aluminium (space group No. 225), pair of hydrogen interstitials, 2.79 Å pair in a 108-site cell, 4 Al in the first shell of each H, 1 host atom common to both; DFT-r2SCAN; relaxation volume change ΔV<sub>rel</sub> on pairing 0.2 Å^3; maximum displacement d<sub>max</sub> of the host atoms 0.19 angstrom; Bader charge on H -1.18 e; closest H-Al contact 1.83 angstrom
rhodium aluminide (space group No. 221), magnesium-on-aluminum substitution (MgAl); DFT-r2SCAN; point-defect relaxation volume from a 216-site supercell calculation 1.8 Å^3; d<sub>min</sub>(defect–Rh) 2.63 angstrom; Bader charge on the Mg point-defect atom 1.62 e